[CCSD(T)//ωB97X-D3(BJ)] gaseous Hacac, name: acetylacetone (enol) (remark: more diffuse functions might bind the anion more; the ion is at best metastable; a dipole-bound anion wouldn't show in this basis): adiabatic electron affinity = -0.15 eV
[PBE0-D3(BJ)//ωB97X-D3(BJ)] gaseous SeCl4, name: selenium tetrachloride (remark: this method's mean absolute error is over its lab check's limit): adiabatic electron affinity = 3.68 eV